Cl substituting for Cu at the coincidence interface of Al-terminated θ-CuAl2(001) with O-terminated α-quartz SiO2(0001), one solute atom per 1.08 nm², matched at 3:5 surface cells, rotated by 15°, SiO2 strained by 3.5% and -0.4% | r2SCAN (remark: not checked against measurements; an idealized interface, with no sites tried inside the SiO2; the partner has distorted; a lower structure may exist; the conductor would break within itself first; the fracture surfaces are metastable; the bare oxygen-rich face may have a lower form) | free surface segregation energy, bulk CuAl2 substitutional site → CuAl2 fracture surface (negative when surface-bound) -3.20 eV